Calculated properties

Compound	Space group	Case	Theory	Remark	Result
NbW3S7Se	P3m1	-	r2SCAN+D3(BJ)	-	unit-cell parameter a 3.223 Å; lattice parameter c 24.78 Å
silver tetrachloroaluminate	C2/m	two-dimensional structure, 3-layer	PBE+D3(BJ)	-	mean nearest-neighbor separation 2.389 Å; thickness d from the bottommost to the topmost atom 14.10 Å; mean spacing of neighbouring layers 5.673 Å
MoSi2-type Au2Al	I4/mmm	(001) surface, 13.1 Å film	r2SCAN	-	density of states within about 0.2 eV of the Fermi energy 0.255 states/eV per atom
Mg6CuSb	Amm2	-	r2SCAN+rVV10	-	density of states within about 0.4 eV of the Fermi energy 0.309 states/eV per atom
SrCaTiSnO6	I-4	-	PBE	doubtful: the cell and its end members may not have kept one structure	enthalpy of mixing ΔH_mix from the I-42m end members SrCaTi2O6 and SrCaSn2O6 5.338 meV per atom
WMoTe4	Pmma	two-dimensional structure, 2-layer	rev-vdW-DF2	-	ionization potential (IP) 4.97 eV
RuNi	R-3m	-	PBE	-	computed bandgap 0.00 eV
PbBi2ZrO6	R3	neutral Bi vacancy defect (VBi) (site 2 of 2), cell size N_atoms = 30	LDA	doubtful	M_tot per cell 0.239 Bohr magnetons; maximum local spin moment 0.049 Bohr magnetons
corundum-type gallium oxide	-	Zr at the Ga position (ZrGa), 12.5% Zr doping	r2SCAN	-	unit-cell parameter a 5.109 Å; lattice parameter c 13.77 Å; mean dopant–neighbour distance over the 6 closest atoms 2.125 Å; volumetric strain based on volume per atom 6.761 %
FeIrMn2	Fm-3m	neutral Ir-on-Fe antisite, 32-atom cell, from the pure elements	PET-OMat-S (machine-learned potential)	-	formation energy -0.45 eV
yttrium tantalate	P2_1	(001) surface plane, film thickness 5.4 Å	PBE	-	mean nearest-neighbor separation 2.034 Å; z_max − z_min of the slab's atomic positions 4.338 Å; minimum interatomic distance 1.963 Å
marcasite FeTe2	Pnnm	(001) surface, 9.7 Å film	LDA	-	electron work function 5.05 eV
triclinic ruthenium tetraphosphide	-	(001) surface plane, film thickness 11.6 Å	r2SCAN	-	E_vac − E_CBM 4.70 eV
InGa2Al2As5	Cm	(010) surface plane, film thickness 6.2 Å	PBE+D3	doubtful: it includes the strain energy of another functional's geometry	E_surf 0.80 J/m²
ZrVB4	Immm	-	MACE-MPA-0 (machine-learned potential)	-	volume per atom 9.2 Å³ per atom
SnGeN2	Ima2	(010) surface plane, film thickness 7.7 Å	HSE06@PBE	-	computed direct band gap 2.513 eV